Simulation summary

Ni3Mn2O6 (C2) / r2SCAN+U / average volume per atom: 10.1 A^3/atom
AgPdCrF6 (R3) / DFT (PBE) / net spin moment: 0.11 Bohr magnetons per atom